| compound | space group | case | method | result |
|---|---|---|---|---|
| AuRhO2 | P63/mmc | - | r²SCAN | length of lattice vector a 3.099 angstrom; unit-cell parameter c 12.25 angstrom; density 10.81 g/cc; mean NN distance 2.053 angstrom |
| ordered Ga₀.₆Al₀.₄As | No. 44 | - | r²SCAN | length of lattice vector a 4.014 angstrom; cell parameter along the b axis 20.05 angstrom; unit-cell parameter c 5.668 angstrom; density 4.643 g/cc; mean NN distance 2.454 angstrom |
| SnCd₄Se₅ | No. 82 | +2% biaxial strain in the (001) plane | r²SCAN | length of lattice vector a 10.06 angstrom; unit-cell parameter c 6.084 angstrom; density 5.197 g/cc; mean NN distance 2.691 angstrom; d_min(Se–first shell) 2.667 angstrom; d_max from Se to its first coordination shell 2.901 angstrom |
| HgZn₃S₃Te | No. 160 | - | r²SCAN | length of lattice vector a 3.979 angstrom; unit-cell parameter c 40.31 angstrom; density 5.593 g/cc; mean NN distance 2.411 angstrom; d_min(Hg–first shell) 2.497 angstrom; d_max from Hg to its first coordination shell 2.762 angstrom |